compound, system, theory, remark, result
"HfO2(-111) (monoclinic, chlorinated, terminal Cl 2.3/nm², bridging Cl 6.9/nm²)", "reaction Mo(PhEt)2 → Mo(PhEt)* + PhEt (Mo(PhEt)2 = bis(ethylbenzene)molybdenum), surface cell area 1.31 nm²", r2SCAN+rVV10, not checked against measurements; includes the strain of a crowded layer, E(adsorbed products) − E(separated reactants) 0.42 eV; ΔE_rxn (separated reactants → separated products) 1.03 eV; E_des of the gaseous product 0.61 eV
bare (100) face of TiN, "reaction Si2Cl6 → Si(SiCl3)Cl2* + Cl* at a full inhibitor layer of butanethiol (bound by BuSH → C4H9S* + ½ H2; 5.6 per nm²), less one molecule per cell,, surface cell area 1.78 nm²", rev-vdW-DF2//r2SCAN+rVV10, "not checked against measurements; from a constrained structure, not a true saddle; the inhibitors move aside, over an unknown barrier; the reference layer relaxed to a lower form; the top may be a constrained point on the way into the layer", "TS energy relative to separated reactants 1.03 eV; change in transition-state energy due to the inhibitor (inhibited − uninhibited, most favorable site on each) 3.63 eV"